First-principles data

Within r2SCAN on HSE06 geometries, Al on N's site in wurtzite AlN (P63mc) (charge 0, spin 1, about C3v symmetry, nucleus: N with 4 Al at 1.87 to 1.92 Å, 3.17 Å from the atom with the most spin, mean of 6 alike) (remark: the sign means little, as η is near 1) is found to have a quadrupole coupling eQVzz/h of ¹⁴N of 0.36 MHz.
B on Si's site next to interstitial H in Si2N2O (Cmc21) (charge +1, spin 1/2, about C1 symmetry, nucleus: N with 1 B at 1.52 Å and 2 Si at 1.73 to 1.74 Å, 2.57 Å from the atom with the most spin) was studied in r2SCAN on HSE06 geometries, where its quadrupole coupling eQVzz/h of ¹⁴N equals -1.67 MHz and its net spin on the atom (in its Voronoi cell) equals 0.110 electrons.
Interstitial H adjacent to a missing N atom in GaN (charge +1, spin 1/2, about Cs symmetry, nucleus: N with 4 Ga at 1.90 to 1.96 Å, 3.89 Å from the atom with the most spin, mean of 2 alike) was studied in r2SCAN on HSE06 geometries (remark: this charge is never the stable one), where its quadrupole coupling eQVzz/h of ¹⁴N equals 0.23 MHz and its net spin on the atom (in its Voronoi cell) equals 0.007 electrons.
A missing N atom adjacent to antisite Si on the N sublattice in β-Si3N4 (P63/m, hexagonal) (charge -1, spin 1/2, on the N site with 3 Si at a mean 1.74 Å and the N site with 3 Si at a mean 1.74 Å, about C1 symmetry, nucleus: N with 3 Si at 1.71 to 1.77 Å, 4.65 Å from the atom with the most spin) was studied in r2SCAN on HSE06 geometries (remark: this charge is never the stable one), where its quadrupole coupling eQVzz/h of ¹⁴N equals -1.84 MHz and its net spin on the atom (in its Voronoi cell) equals 0.041 electrons.